DFT results

With SCAN+rVV10, we obtain for rutile-type ZrO2 (P42/mnm) a direction-averaged hole mass mh (harmonic mean) of 1.929 m_0.

With r2SCAN+D3(BJ), we obtain for monoclinic Al2SeSBr2 (Pm) a median photon energy of the optical transitions of 7.719 eV.